DFT results

We ran r²SCAN on a neutral Ga self-interstitial (Ga(i)) in monoclinic Sc2GaAl5N8 (Cm) (periodic cell with 32 atoms) and found that its calculated largest gap near E_F is 1.891 eV and its calculated energy gap between occupied and unoccupied states is 0.000 eV. We ran HSE06 on a neutral O vacancy (V(O)) (site 7 of 8) in triclinic SiO2 (P1) (24-atom simulation cell, Si-rich chemical potentials) (remark: doubtful: it includes the strain energy of another functional's geometry) and found that its energy of formation is 1.6 eV. When cubic Sr2LaFeO6 (Fm-3m) is calculated with HSE06 (remark: not the ground state), the magnetic moment is 0.3 Bohr magnetons per atom. We ran HSE06 on a neutral Lu vacancy (V(Lu)) in hexagonal LuNbN2 (P6_3/mmc) (periodic cell with 32 atoms) and found that its calculated largest gap near E_F is 0.236 eV and its calculated energy gap between occupied and unoccupied states is 0.000 eV. When a neutral Cu vacancy in PdCuGaO4 (Imma) (28-atom cell, from the pure elements) is calculated with HSE06 (remark: doubtful: it includes the strain energy of another functional's geometry), the energy of formation is 1.3 eV. When trigonal BaSrNiF6 (P3m1) is calculated with HSE06 (remark: doubtful: the cell and its end members may not have kept one structure), the energy of mixing ΔE_mix (reference states: Ba2NiF6 and Sr2NiF6, both in space group P-3m1) is 13.31 meV per atom. When K substituting for Sr (K(Sr)) (next to 4 Rh and 4 Si) in tetragonal Sr2Rh2GeSi (P4mm) (site fraction 1/8) is calculated with r²SCAN, the mean density of states in a window of roughly ±0.4 eV centred on E_F is 0.498 states/eV per atom. We ran LDA on TaMoRuCo2Rh3 (Pm) (remark: doubtful: it includes the strain energy of another functional's geometry) and found that its formation energy per atom is -0.3 eV atom⁻¹. When Ta substituting for As (Ta(As)) (6-fold site) in monoclinic As2Se3 (C2/m) (site fraction 1/12) is calculated with SCAN+rVV10 (remark: doubtful: it includes the strain energy of another functional's geometry), the substitution energy E_sub is -0.7 eV. When orthorhombic LaFe2AlO6(100) surface (Imm2) (11.1 Å thick film) is calculated with HSE06, the CBM depth below vacuum is 4.1 eV. We ran HSE06 on tetragonal SrRuGe3(100) surface (I4mm) (11.1 Å thick film) and found that its calculated bandgap energy is 0.0 eV. We ran r²SCAN-L on monoclinic Y5ScP2As3Sb (Cm) (remark: doubtful: it includes the strain energy of another functional's geometry) and found that its energy of mixing ΔE_mix (reference states: Sc6P2As3Sb and Y6P2As3Sb, both in space group C2/m) is 23.76 meV per atom. When a neutral Sc vacancy (V(Sc)) in tetragonal ScTiO (P4/nmm) (periodic cell with 24 atoms) is calculated with r²SCAN, the mean outward relaxation of the nearest neighbours around the defect is 0.116 Å and the largest atomic shift in the host crystal is 0.199 Å. We ran HSEsol on a (010) film of GaAlN2 (about 8 Å thick, with B for the outermost Ga) and found that its calculated bandgap energy is 2.4 eV. We ran r²SCAN on triclinic Ag2PdCoF6(110) surface (P-1) (12.8 Å thick film) and found that its maximum local spin moment is 3.025 μB. When rhombohedral Ga2Al2NP3(11-20) surface (R3m) (5.5 Å thick film) is calculated with PBEsol, the CBM depth below vacuum is 4.8 eV.